Calculated properties

strained cells' stresses (r²SCAN+rVV10) predicts that Tl<sub>2</sub>TeO<sub>3</sub> [P3] (temperature: 300, carriers: holes, doping: 19) has a longitudinal elastic constant c<sub>l</sub> (input to AMSET) of 36 GPa. r2SCAN meta-GGA gives LuGaF<sub>6</sub> [P4<sub>2</sub>/mcm] a magnetic moment per atom of 0.0 μ_B/atom. r²SCAN+rVV10 predicts that Y2IrC2 [I4/mmm] has a magnetic moment per atom of 0.0 μ_B/atom. r2SCAN meta-GGA predicts that Sr2PdC3 [P-3m1] has a magnetic moment per atom of 0.0 μ_B/atom. r2SCAN meta-GGA predicts that Li<sub>2</sub>Te [Pnma] has a magnetic moment per atom of 0.0 μ_B/atom. DFT (PBE) gives Ni2PdSi [I4/mcm] a calculated E<sub>gap</sub> of 0.0 eV. r2SCAN meta-GGA gives LiInS<sub>2</sub> [Pmc2<sub>1</sub>] a ground-state exciton binding energy including lattice screening of 0.0707 eV, a radius of the lowest-energy exciton including ionic screening of 13.9 Å, an upper phonon energy cutoff capturing nine-tenths of the lattice contribution to screening of 51 meV, a relative lowering of the ground-state exciton binding energy by lattice polarization of 45 % and a direct-exciton binding energy E<sub>b</sub> divided by the energy ħω of the highest polar modes of 1.38. the Wannier-Mott model (on r²SCAN's masses and permittivity) gives NaSnN [P6<sub>3</sub>mc] a Wannier exciton Bohr radius a<sub>X</sub> of 23.4 Å and a Wannier-Mott exciton binding energy of 0.043 eV. a calculation of effective masses (r²SCAN on HSE06's structure, without spin-orbit coupling) predicts that Zn<sub>6</sub>SiO<sub>8</sub> [P-42m] has an avg. m<sub>h</sub>* of 2.96 m_e, a DOS effective mass of electrons m<sub>de</sub> of 0.30 m_e, an effective electron mass m<sub>n</sub>* in the direction of lowest mass of 0.30 m_e, a m*<sub>e</sub> along the heaviest axis of 0.32 m_e, a vertical energy gap from the conduction band edge to the next band up of 3.02 eV and a density of states effective mass of holes m<sub>dh</sub> of 6.03 m_e. HSE06 hybrid DFT predicts that NbSeS<sub>3</sub> [P-1] has a calculated E<sub>gap</sub> of 1.4 eV. HSE06 hybrid DFT gives Ga2SeS [P63mc] a calculated smallest valence-to-conduction band separation at the same k-point of 2.05 eV. anisotropic Eliashberg theory in PBEsol predicts that Zr<sub>6</sub>ReBi<sub>2</sub> [P-62m] has a critical temperature within the anisotropic Migdal–Eliashberg formalism of 14.1 K. r²SCAN, for the best-conducting or the mean polarisation predicts that PtSn4-type IrSn<sub>4</sub> has a lowest plasmon energy ħω_p (highest-conductivity or averaged polarization) of 15.07 eV. r²SCAN+rVV10 gives Ac<sub>2</sub>Os<sub>2</sub>I [P-6m2] a density of 10.34 g/cm3, an E<sub>compound</sub> − E<sub>competing</sub> phases of -68 meV per atom, an energy of cohesion of 5.89 eV/atom and a total DOS at the Fermi energy of 0.85 per eV per atom. r2SCAN meta-GGA predicts that Lu<sub>2</sub>PtZn [Fm-3m] has a ρ(300 K) of 21 μΩ·cm. r²SCAN+rVV10 with independent particles and HSE06's gap gives GaSn2Br5 [P21/c] an ion-clamped dielectric constant within the independent-particle approximation (IPA) of 5.37, a theoretical maximum solar cell efficiency for a film 500 nm thick of 4.3 % and an α(589 nm) of 0.00 per μm. DD-r²SCANH with spin-orbit coupling predicts that BaMgH4 [Cmcm] has a calculated E<sub>gap</sub> of 4.2 eV. r2SCAN meta-GGA predicts that Pd<sub>5</sub>AgP [P4/mmm] has a r2SCAN resistivity of a square wire of width 8 nm at 300 K of 23.7 μΩ·cm. r2SCAN meta-GGA gives SrMgGe [Pnma] a formation energy from the elements of -0.6 eV/atom. a fit to the RPA's screening (on r²SCAN's bands) gives TlInCl<sub>2</sub> [R-3m] a screening parameter μ of 1.14 Å⁻¹. HSE06 hybrid DFT predicts that CsSbSe2 [R-3m] has a calculated smallest valence-to-conduction band separation at the same k-point of 1.64 eV. r²SCAN+rVV10 predicts that TaO<sub>2</sub>(OH) [Ima2] has an average volume per atom of 12 Å^3/atom. r2SCAN meta-GGA gives SrZnO2 [P3121] a formation energy from the elements of -2.3 eV/atom. HSE06 hybrid DFT gives Cs2AgMoCl6 [Fm-3m] an average volume per atom of 29 Å^3/atom.